With r²SCAN, we obtain for interstitial H at the RuAl(110)/Si-terminated 3C-SiC(111) interface (energetically preferred interstitial site, solute coverage of one atom per 1.64 nm², surface unit cells matched 13:20, relative rotation 16.1°, 0.8% and -1.3% strain on SiC) (remark: not checked against measurements; an idealized interface, with no sites tried inside the SiC) a segregation energy from an interstitial site in bulk RuAl (negative if bound) of -0.71 eV.
Calculations on the Σ5 (210)[001] symmetric tilt grain boundary in CsCl-type RuAl containing interstitial C (solute concentration at the boundary of 1 atom/1.19 nm²) with GGA-PBEsol (remark: not checked against measurements) yield a segregation energy from an interstitial site in bulk RuAl (negative if bound) (most stable site) of -0.67 eV.